{"formula": "RbLuSe₂", "sg": "R3̄m, no. 166", "xc": "r²SCAN+rVV10", "single-axis rms displacement u_rms (Rb, 298 K) [Å]": 0.125, "single-axis rms displacement u_rms (Lu, 298 K) [Å]": 0.091, "single-axis rms displacement u_rms (Se, 298 K) [Å]": 0.093}
{"formula": "Sc2Se3", "sg": "R-3m", "case": "at 600 K", "xc": "r²SCAN+rVV10", "a-axis lattice thermal conductivity of a single 100 nm grain [W/m·K]": 2.9, "lattice thermal conductivity along the b axis within a single 100 nm grain [W/m·K]": 2.9, "lattice thermal conductivity along the c axis within a single 100 nm grain [W/m·K]": 0.47}
{"formula": "schafarzikite (FeSb₂O₄)", "xc": "r²SCAN+U", "energy above the convex hull [meV atom⁻¹]": 0.0, "density ρ [g cm⁻³]": 5.40, "formation energy with SOC [eV per atom]": -1.505, "measured": "density = 5.53 g/cm³ (schafarzikite, single crystal)"}
{"formula": "AgTaS₃", "sg": "Cmcm, no. 63", "case": "CB electrons", "xc": "r²SCAN + SOC", "remark": "The undoped crystal's own electrons and holes change the coefficient by 10 μV/K or more up to 10¹⁹ per cm³ at 300 K, up to 10²⁰ at 600 K and up to 10²⁰ at 900 K, and the second set's often at heavier doping and lower temperature too. Those values, of which some even have their sign reversed, hang on the gap, and on giving electrons and holes the same relaxation time. r2SCAN usually makes a gap too narrow. HSE06 gives these bands a gap of 0.41 eV", "absolute Seebeck coefficient S(T = 900 K) at doping level N = 1e+18 cm⁻³ [uV/K]": 25, "absolute Seebeck coefficient S(T = 900 K) at doping level N = 1e+19 cm⁻³ [uV/K]": 9, "absolute Seebeck coefficient S(T = 900 K) at doping level N = 1e+20 cm⁻³ [uV/K]": -105, "absolute Seebeck coefficient S(T = 900 K) at doping level N = 1e+21 cm⁻³ [uV/K]": -78}
{"formula": "ordered Mg₀.₅Zn₀.₅Se", "sg": "Pmn2₁, no. 31", "case": "p-type carriers", "xc": "HSE06 + SOC", "absolute Seebeck coefficient S(T = 300 K) at doping level N = 1e+18 cm⁻³ [uV/K]": 531, "absolute Seebeck coefficient S(T = 300 K) at doping level N = 1e+19 cm⁻³ [uV/K]": 337, "absolute Seebeck coefficient S(T = 300 K) at doping level N = 1e+20 cm⁻³ [uV/K]": 166, "absolute Seebeck coefficient S(T = 300 K) at doping level N = 1e+21 cm⁻³ [uV/K]": 48}
{"formula": "Cs₂Ni₃Se₄", "sg": "Fmmm, no. 69", "xc": "r²SCAN + SOC", "remark": "The undoped crystal's own electrons and holes change the coefficient by 10 μV/K or more up to 10¹⁸ per cm³ at 600 K and up to 10¹⁹ at 900 K, and the second set's often at heavier doping and lower temperature too. Those values, of which some even have their sign reversed, hang on the gap, and on giving electrons and holes the same relaxation time. r2SCAN usually makes a gap too narrow. HSE06 gives these bands a gap of 1.93 eV", "intrinsic electrical conductivity in the a direction divided by the relaxation time at 600 K [×10¹⁸ per Ω m s]": 0.0073, "intrinsic electrical conductivity in the a direction divided by the relaxation time at 900 K [×10¹⁸ per Ω m s]": 0.16, "intrinsic σ/τ along b at 600 K [×10¹⁸ per Ω m s]": 0.0058, "intrinsic σ/τ along b at 900 K [×10¹⁸ per Ω m s]": 0.13, "σ_cc/τ at zero doping and T = 600 K [×10¹⁸ per Ω m s]": 0.0017, "σ_cc/τ at zero doping and T = 900 K [×10¹⁸ per Ω m s]": 0.041}
{"formula": "Pb₃Zr₂TiO₉", "sg": "Cm, no. 8", "case": "p-type carriers", "xc": "HSE06 + SOC", "absolute Seebeck coefficient S(T = 600 K) at doping level N = 1e+18 cm⁻³ [uV/K]": 589, "absolute Seebeck coefficient S(T = 600 K) at doping level N = 1e+19 cm⁻³ [uV/K]": 394, "absolute Seebeck coefficient S(T = 600 K) at doping level N = 1e+20 cm⁻³ [uV/K]": 218, "absolute Seebeck coefficient S(T = 600 K) at doping level N = 1e+21 cm⁻³ [uV/K]": 93}
{"formula": "CuZn₂MnS₄", "sg": "I4̄2m, no. 121", "xc": "r2SCAN", "phonon free energy at 50 K [meV atom⁻¹]": 38, "phonon free energy at 100 K [meV atom⁻¹]": 34, "phonon free energy at 200 K [meV atom⁻¹]": 18, "phonon free energy at 298 K [meV atom⁻¹]": -9, "phonon free energy at 600 K [meV atom⁻¹]": -133, "phonon free energy at 1000 K [meV atom⁻¹]": -355}
{"formula": "ZnNiGaO4", "sg": "C2/c", "xc": "r²SCAN+U", "Zn a-axis RMS displacement at 298 K [Å]": 0.070, "RMS atomic displacement (Zn, b axis, 298 K) [Å]": 0.071, "rms displacement of Zn along c at 298 K [Å]": 0.071, "Ni a-axis RMS displacement at 298 K [Å]": 0.054, "RMS atomic displacement (Ni, b axis, 298 K) [Å]": 0.054, "rms displacement of Ni along c at 298 K [Å]": 0.059}
{"formula": "La2AuO4", "sg": "Cmce", "xc": "r2SCAN", "remark": "has imaginary modes; may be too low, without LO-TO splitting", "maximum phonon wavenumber [cm-1]": 525}
{"formula": "La6WO12", "sg": "R-3", "case": "at 600 K", "xc": "r2SCAN", "median MFP of heat-carrying phonons [nm]": 14, "median phonon group velocity (heat-carrying modes) [km s⁻¹]": 2.6, "median phonon scattering time for heat-carrying modes [ps]": 5.2}
{"formula": "BaGeTe₂", "sg": "C2/c, no. 15", "xc": "r²SCAN+rVV10", "maximum phonon wavenumber [cm-1]": 177, "highest LO phonon frequency at Γ [cm-1]": 177}